{"compound": "B3PAsSb(010) surface", "space_group": "Cm", "system": "6.8 Å film", "method": "HSE06 hybrid DFT", "calculated Eg [eV]": 1.30}
{"compound": "Co2CaB2N", "space_group": "I4/mmm", "method": "PBEsol+DMFT", "calculated Eg [eV]": 0.00}
{"compound": "In5NP2As2", "space_group": "Cm", "system": "(010) surface, 8.2 Å film", "method": "HISS", "calculated Eg [eV]": 1.81}
{"compound": "GaInTe", "system": "(11-20) thin film, about 8 Å thick, with Sc for the outermost In", "method": "HSE06 hybrid DFT", "calculated Eg [eV]": 0.00}